DFT results

monoclinic Mg2Te2O7 (Cm) by r2SCAN shifted to the HSE06 gap → refractive index at long wavelengths 1.87, electronic permittivity 3.49, refractive index at 589 nm 1.91, birefringence at long wavelengths 0.124, birefringence at 589 nm 0.139, Abbe number 32
orthorhombic C5H6OS2 (Pna2_1) by r2SCAN+rVV10 shifted to the HSE06 gap → refractive index at long wavelengths 1.91, electronic permittivity 3.66, refractive index at 589 nm 1.99, birefringence at long wavelengths 0.326, birefringence at 589 nm 0.396, Abbe number 14
tetragonal RbTlCaBr4 (I4mm) by r2SCAN+rVV10 shifted to the HSE06 gap → refractive index at long wavelengths 1.79, electronic permittivity 3.20, refractive index at 589 nm 1.83, birefringence at long wavelengths 0.045, birefringence at 589 nm 0.049, Abbe number 25
FeIn2AlO6 (R3) by r2SCAN+U shifted to the HSE06 gap → refractive index at long wavelengths 2.03, electronic permittivity 4.11, refractive index at 589 nm 2.09, birefringence at long wavelengths 0.064, birefringence at 589 nm 0.069, Abbe number 23
monoclinic Mn2VO4 (Cm) by r2SCAN+U shifted to the HSE06 gap → refractive index at long wavelengths 2.87, electronic permittivity 8.26, refractive index at 589 nm 2.24, birefringence at long wavelengths 0.491, birefringence at 589 nm 0.568, onset of direct absorption at 1 per μm 1.19 eV
cubic SrCa3O4 (Pm-3m) by r2SCAN shifted to the HSE06 gap → refractive index at long wavelengths 1.82, electronic permittivity 3.31, refractive index at 589 nm 1.85, Abbe number 41, onset of direct absorption at 1 per μm 5.10 eV, theoretical onset above band gap 0.08 eV
monoclinic KMn3FeO8 (Cm) by r2SCAN+U shifted to the HSE06 gap → refractive index at long wavelengths 2.41, electronic permittivity 5.81, refractive index at 589 nm 2.57, birefringence at long wavelengths 0.168, birefringence at 589 nm 0.183, onset of direct absorption at 1 per μm 2.95 eV
orthorhombic KCa2ReN4 (Pmn2_1) by r2SCAN shifted to the HSE06 gap → refractive index at long wavelengths 2.17, electronic permittivity 4.72, refractive index at 589 nm 2.27, birefringence at long wavelengths 0.019, birefringence at 589 nm 0.023, Abbe number 16
triclinic Na3NiO3 (P-1) by r2SCAN+U shifted to the HSE06 gap → refractive index at long wavelengths 1.79, electronic permittivity 3.20, refractive index at 589 nm 1.88, birefringence at long wavelengths 0.241, birefringence at 589 nm 0.310, Abbe number 11
tetragonal CsCaICl2 (P4/mmm) by r2SCAN shifted to the HSE06 gap + spin-orbit coupling → refractive index at long wavelengths 1.72, electronic permittivity 2.97, refractive index at 589 nm 1.75, birefringence at long wavelengths 0.023, birefringence at 589 nm 0.028, Abbe number 36
monoclinic Sr4GeN4 (C2/c) by r2SCAN shifted to the HSE06 gap → refractive index at long wavelengths 2.34, electronic permittivity 5.49, refractive index at 589 nm 2.56, birefringence at long wavelengths 0.063, birefringence at 589 nm 0.149, onset of direct absorption at 1 per μm 2.43 eV
rhombohedral K2Cd(TeO3)2 (R-3m) by r2SCAN shifted to the HSE06 gap → refractive index at long wavelengths 1.84, electronic permittivity 3.40, refractive index at 589 nm 1.89, birefringence at long wavelengths 0.158, birefringence at 589 nm 0.178, Abbe number 28
monoclinic YAu2(SO4)4 (C2/m) by r2SCAN shifted to the HSE06 gap → refractive index at long wavelengths 1.83, electronic permittivity 3.33, refractive index at 589 nm 1.97, birefringence at long wavelengths 0.214, birefringence at 589 nm 0.443, onset of direct absorption at 1 per μm 2.10 eV
triclinic C16H13ClO3S (P-1) by r2SCAN+rVV10 shifted to the HSE06 gap → refractive index at long wavelengths 1.80, electronic permittivity 3.22, refractive index at 589 nm 1.85, birefringence at long wavelengths 0.281, birefringence at 589 nm 0.322, Abbe number 20
Fr2NaAcF6 (Fm-3m) by r2SCAN shifted to the HSE06 gap + spin-orbit coupling → refractive index at long wavelengths 1.54, electronic permittivity 2.39, refractive index at 589 nm 1.55, Abbe number 77, onset of direct absorption at 1 per μm 7.97 eV, theoretical onset above band gap 0.44 eV
monoclinic Ba4As2IBr (P2/m) by r2SCAN+rVV10 shifted to the HSE06 gap → refractive index at long wavelengths 2.38, electronic permittivity 5.66, refractive index at 589 nm 2.74, birefringence at long wavelengths 0.019, birefringence at 589 nm 0.026, onset of direct absorption at 1 per μm 1.79 eV